{"compound": "amorphous Ga-Zn oxide (Ga:Zn = 2:1)", "system": "Ga atom (bonded to 4 O; 3.28 Å from the defect) at an O vacancy holding one H (charge +1; as H on metal; the missing O was bonded to 2 Ga and 1 Zn; nearest metals Zn at 1.7 Å, Ga at 1.8 Å, Ga at 3.1 Å, Ga at 3.3 Å and Ga at 3.3 Å)", "method": "r2SCAN meta-GGA", "remark": "not checked against measurements; a learned potential made the glass; without the cell's charged background, about 0.2 eV higher per unit of positive charge; with the core hole its sign may differ", "initial-state Ga 1s binding-energy shift (relative to its element's mean in the defect-free film) [eV]": -0.36, "initial-state Ga 1s binding-energy shift (relative to the same atom without the defect) [eV]": 0.07}
{"compound": "amorphous In-Ga-O with In:Ga = 1:5", "system": "Ga atom (bonded to 4 O; to 5 O without the defect; 3.68 Å from the defect) at an O vacancy (charge +2; the missing O was bonded to 1 In and 2 Ga; nearest metals Ga at 2.1 Å, Ga at 2.3 Å, In at 2.4 Å, Ga at 3.1 Å and Ga at 3.2 Å)", "method": "r2SCAN meta-GGA", "remark": "not checked against measurements; a learned potential made the glass; includes a lasting rearrangement of the glass; without the cell's charged background, about 0.2 eV higher per unit of positive charge; with the core hole its sign may differ", "initial-state Ga 1s binding-energy shift (relative to its element's mean in the defect-free film) [eV]": 0.37, "initial-state Ga 1s binding-energy shift (relative to the same atom without the defect) [eV]": 0.21}